[HSE06] Ge3 Mg1 O7 [P-1]: calculated Eg = 3.99 eV
[r2SCAN] Al1 Ca2 Li1 Si2(001) [Pmc2_1]: γ_surf = 0.99 J m-2
[r2SCAN+rVV10] C3 Nb4 Pb2 [P-3m1]: density ρ = 9.40 g/cm3, energy relative to the most stable decomposition products = 73 meV/atom, energy of cohesion = 6.74 eV/atom, density of states at the Fermi energy = 0.33 per eV per atom
[r2SCAN] ordered Hf0.5Zr1.5Fe3Al [Cm]: net spin moment = 0.88 μB/atom
[r2SCAN+rVV10] As1 Mg6 N2 Sb1 [P4/mmm]: density ρ = 3.96 g/cm3, energy relative to the most stable decomposition products = 4 meV/atom, energy of cohesion = 3.48 eV/atom
[r2SCAN] Rb3Nd3SeS5 [P63]: density ρ = 4.24 g/cm3, energy relative to the most stable decomposition products = 28 meV/atom
[the study of a defect (r2SCAN+rVV10, against HSE06's band edges)] chalcopyrite silver aluminium sulfide, P_{S} center: ΔHf of the defect at EF = E_VBM + Eg/2 in its most favorable growth limit = 1.31 eV
[GW (G₀W₀@r2SCAN)] Ac1 Lu1 Se3 [Pnma], start: r²SCAN: calculated Eg = 3.57 eV
[r2SCAN+rVV10] La4 Si3 [I-43d]: average volume per atom = 28.7 Å^3/atom
[r2SCAN] C6 Hf5 Nb1(10-12) [P3_112]: γ_surf = 3.23 J m-2
[an optimally tuned hybrid with spin-orbit coupling] Ca6Cd2As2S5 [R-3m]: calculated Eg = 1.79 eV
[r2SCAN+rVV10] Ga1 Gd1 In6 Se20(20-1) [P2_1]: IP = 5.62 eV
[r2SCAN+rVV10] In3 S1 Se4 [R-3m]: bulk elastic modulus = 32 GPa
[HSE06] Ni2 O7 Y2 [Fd-3m]: calculated Eg = 1.82 eV
[r2SCAN] O11 V2 W2 [Amm2]: density ρ = 4.58 g/cm3, energy relative to the most stable decomposition products = 109 meV/atom, energy of cohesion = 6.05 eV/atom
[r2SCAN] C1 Se1 Ta2 [P4/nmm]: average volume per atom = 16.0 Å^3/atom